Simulation summary

Task: estimate the DFT-HSE06 result for YGe₂GaSe₅ [P3m1, trigonal].
Answer: computed band gap 0.49 eV

Task: estimate the DFT-PBEsol result for TiNbS4 [Cmmm].
Answer: density of states within about 0.2 eV of the Fermi level 0.483 states/eV per atom and energy relative to the R-3m structure -189.7 meV/atom

Task: estimate the DFT-PBEsol result for WNbSi₂ (tungsten niobium silicide) [Immm, orthorhombic].
Answer: density of states within about 0.2 eV of the Fermi level 0.554 states/eV per atom, mean Fermi velocity 6.829 10⁵ m/s, shear modulus (Hill average) 78.38 GPa, Young's modulus (Hill average) 208.4 GPa, Poisson's ratio (Hill average) 0.329 and longitudinal speed of sound in a polycrystal 5.744 km/s

Task: estimate the rVV10 result for Al₂B₂N₃As [P6̄m2, hexagonal].
Answer: lowest optical phonon at the zone centre (negative if imaginary) -447.8 cm⁻¹

Q: What does DFT-r2SCAN give for intermetallic TaMo [R3̄m, rhombohedral] (+3% biaxial strain parallel to (0001))?
A: The strain normal to the (0001) plane is -2.504 %.

Task: estimate the DFT-PBEsol result for Sn₂Si₄C₅Ge [Cm, monoclinic].
Answer: volume 13.6 Å³ per atom

Q: What does DFT-r2SCAN give for CdZnO₂ (cadmium zinc oxide) [P3m1, trigonal] (-0.5% biaxial strain parallel to (0001))?
A: The lattice constant a is 3.378 Å, the lattice constant c is 22.66 Å, the density is 6.224 g/cm³, the mean distance to the nearest neighbour is 2.041 Å, the shortest distance from O to its first shell of neighbours is 1.940 Å and the longest distance from O to its first shell of neighbours is 2.209 Å.

Task: estimate the DFT-r2SCAN result for cubic K2SnBr6 [Fm-3m] (-0.8% biaxial strain in the (001) plane).
Answer: electron effective mass 0.34 electron masses

Task: estimate the DFT-PBE result for PbCdSSe [Pmm2].
Answer: density of states within about 0.2 eV of the Fermi level 0.057 states/eV per atom

Q: What does DFT-PBEsol give for rock-salt SnS (+2% biaxial strain parallel to (001))?
A: The lowest optical phonon at the zone centre (negative if imaginary) is -38.46 cm⁻¹.

Q: What does DFT (LDA) give for MoN [P63/mmc] (at 12 GPa)?
A: The density of states within about 0.2 eV of the Fermi level is 0.377 states/eV per atom.

Q: What does DFT-PBEsol give for InGaPAs [R3m, rhombohedral] (-0.5% biaxial strain parallel to (0001))?
A: The lattice constant a is 4.049 Å, the lattice constant c is 20.18 Å, the density is 5.050 g/cm³, the mean distance to the nearest neighbour is 2.466 Å, the shortest distance from In to its first shell of neighbours is 2.542 Å and the longest distance from In to its first shell of neighbours is 2.559 Å.